Calculated properties

intermetallic CoPt2Al in #139; r²SCAN; density of states within about 0.4 eV of the Fermi level 0.308 states/eV per atom; spin polarisation near the Fermi level -24.29 %; largest spin moment on one atom 2.014 μB
Cu2C3S3 in #2, Ru substituting for Cu (site 1 of 3), on 1 of 8 sublattice sites; LDA; density of states within about 0.4 eV of the Fermi level 0.279 states/eV per atom; spin polarisation near the Fermi level -6.66 %; net spin moment of the cell 1.006 μB; largest spin moment on one atom 0.693 μB
intermetallic TaRuCo in #194; AM05; density of states within about 0.4 eV of the Fermi level 0.697 states/eV per atom
CmO2 in #225, In substituting for Cm, on 1 of 8 sublattice sites; LDA+U (remark: doubtful); density of states within about 0.4 eV of the Fermi level 0.555 states/eV per atom; spin polarisation near the Fermi level 98.94 %
Sr5IrSnN2 (strontium iridium tin nitride) in #123, neutral vacant N site, 36-site supercell; PBEsol (remark: not the ground state); density of states within about 0.4 eV of the Fermi level 0.660 states/eV per atom; spin polarisation near the Fermi level -1.12 %; net spin moment of the cell 4.518 μB; largest spin moment on one atom 0.619 μB
CaRhGeSi2 in #107; PBEsol; density of states within about 0.4 eV of the Fermi level 0.370 states/eV per atom
TaCu3Zn2 in P4/mmm, Sn substituting for Ta, 1 in 4; HSE06; density of states within about 0.4 eV of the Fermi level 0.287 states/eV per atom
intermetallic MnFe2Ni4Ga in #38; WC; density of states within about 0.4 eV of the Fermi level 1.020 states/eV per atom; spin polarisation near the Fermi level -27.17 %; largest spin moment on one atom 2.858 μB
La2Ni3GaGe4 (lanthanum nickel gallium germanide) in #115, neutral Ge self-interstitial, 30-site supercell; GAM; density of states within about 0.4 eV of the Fermi level 0.410 states/eV per atom
Mn5Si (manganese silicide) in #189; LDA; density of states within about 0.4 eV of the Fermi level 1.119 states/eV per atom
D019 Ti3In in #194, Al substituting for Ti, on 1 of 18 sublattice sites; OFR2; density of states within about 0.4 eV of the Fermi level 1.190 states/eV per atom
Ta5Ti3C8 (tantalum titanium carbide) in #21, W substituting for Ti (site 2 of 2), on 1 of 6 sublattice sites; HSE06; density of states within about 0.4 eV of the Fermi level 0.248 states/eV per atom
intermetallic Ti4V9 in #166; PBEsol; density of states within about 0.4 eV of the Fermi level 1.592 states/eV per atom
intermetallic MgSc3Ir2 in #123, Cd substituting for Mg, on 1 of 4 sublattice sites; PBEsol; density of states within about 0.4 eV of the Fermi level 0.580 states/eV per atom
intermetallic Y3Ag3Ga8 in #12, Sc substituting for Y (17-fold site), on 1 of 6 sublattice sites; HSE06; density of states within about 0.4 eV of the Fermi level 0.234 states/eV per atom
Au3Ag12Cu in P4/mmm, Pd substituting for Au (site 1 of 2), 1 in 6; HSEsol; density of states within about 0.4 eV of the Fermi level 0.249 states/eV per atom
ordered Zr2CTe0.5Se0.5 in #187, Hf substituting for Zr (site 1 of 2), on 1 of 16 sublattice sites; r²SCAN+SOC; density of states within about 0.4 eV of the Fermi level 0.237 states/eV per atom
ordered Hf3In0.5Al0.5 in #123, Cd substituting for Al, on 1 of 4 sublattice sites; optB88-vdW; density of states within about 0.4 eV of the Fermi level 0.831 states/eV per atom
intermetallic Ru5Pt in #189, Cu substituting for Ru (next to 3 Pt and 9 Ru), on 1 of 30 sublattice sites; HSE06; density of states within about 0.4 eV of the Fermi level 0.691 states/eV per atom
intermetallic MgLaCd in #63; LDA; density of states within about 0.4 eV of the Fermi level 0.735 states/eV per atom
SrMg2PtGe (strontium magnesium platinum germanide) in #107, In substituting for Mg, on 1 of 10 sublattice sites; PBEsol; density of states within about 0.4 eV of the Fermi level 0.442 states/eV per atom
UCo3 in C2/m, Fe substituting for Co (site 1 of 3), 1 in 27; HSE06; density of states within about 0.4 eV of the Fermi level 0.797 states/eV per atom
paramontroseite VO2 in #62; PBEsol; density of states within about 0.4 eV of the Fermi level 0.512 states/eV per atom; spin polarisation near the Fermi level 85.93 %; largest spin moment on one atom 0.840 μB
TiPdGe (titanium palladium germanide) in #189; LDA (remark: doubtful: the average over energy may be far from the value at the Fermi level itself, and can even change the other way); density of states within about 0.4 eV of the Fermi level 0.666 states/eV per atom